GaMn₂AgSe₄ (I-42m) was studied in PBEsol (remark: not the ground state), where its average volume per atom equals 24 Å³ per atom.